compound	symmetry	case	method	remark	energy difference ΔE with respect to the unstrained lattice [meV per atom]
SnGeSi2O8	Cmm2	-3% uniaxial strain along [100], other dimensions held	DFT-PBE	doubtful	13.92